Formula, Symmetry, Theory, Δn, Refractive index n, experiment
Li2CaSiO4, I-42m, "r²SCANh, of the electrons alone, at long wavelengths", 0.021, 1.681, -
AlTaO4, Pbcn, "r²SCAN, of the electrons alone, at long wavelengths", 0.115, 2.120, -
Rb2Cd(CO3)2, R-3m, "r²SCAN, of the electrons alone, at long wavelengths", 0.183, 1.645, -
CaF2, Fm-3m, "r²SCAN, of the electrons alone, at long wavelengths", 0.000, 1.483, "refractive index 1.434 (average index); CaF2 (Fm-3m): size of the birefringence 0.0025 (evaporated film, from columnar microstructure, optic axis normal to film)"
beta-FeMoO4, C2/m, "PBEsol+U, on the structure from r²SCAN+U, of the electrons alone, at long wavelengths", 0.107, 2.096, -
Na2HgSiO4, I-42m, "r²SCAN, of the electrons alone, at long wavelengths", 0.294, 1.838, -
Ca3Si9B36C, R3m, "r²SCAN, of the electrons alone, at long wavelengths", 0.070, 2.963, -
Ca3In2Si3O12, Ia-3d, "r²SCANh, of the electrons alone, at long wavelengths", 0.000, 1.769, refractive index 1.775 (at 589 nm)
orthorhombic SrZrO3, Pnma, "r²SCANh, of the electrons alone, at long wavelengths", 0.008, 2.012, -
In10SnS14, Pm, "r²SCAN, of the electrons alone, at long wavelengths", 0.038, 2.774, -
BaY2Si3O10, P2_1/m, "PBE0, of the electrons alone, at long wavelengths", 0.023, 1.713, -
Sc3Al5O12, Ia-3d, "r²SCAN, of the electrons alone, at long wavelengths", 0.000, 1.924, -